When K2SmYO4 [P2/m] is calculated with DFT-HSE06 (remark: 4f levels left out), the theoretical band gap is 5.4 eV.

When SrGaH4I [C2/m] is calculated with DFT-r2SCAN, the theoretical band gap is 4.1 eV.

When FrBr2 [I4/mmm] is calculated with DFT-HSE06, the theoretical band gap is 2.6 eV.

When Pb2SnS4 [Cmmm] is calculated with r2SCAN+rVV10, the theoretical band gap is 0.4 eV.

We ran DFT-r2SCAN on Sr3Rh2Pd2As4 [P-3m1] and found that its theoretical band gap is 0.0 eV.

We ran DFT-HSE06 on bismuth titanate niobate [P21] and found that its theoretical band gap is 3.9 eV. In experiments on Bi3TiNbO9 (Cmc21), the band gap is 3.1 eV.

When K3Y2CrSe6 [C2/m] is calculated with DFT-HSE06, the theoretical band gap is 2.0 eV.

When Sc4NiRh2 [R-3m] is calculated with DFT-r2SCAN, the theoretical band gap is 0.0 eV.